DFT results

r²SCAN predicts that RbKAuP in P2<sub>1</sub>/m has a ⟨d⟩ from the P site to its 2 NNs of 2.404 Å.

r2SCAN+D3(BJ) predicts that H<sub>4</sub>SnP<sub>2</sub>F<sub>2</sub> in C2/m has a ⟨d⟩ from the P site to its 2 NNs of 1.409 Å.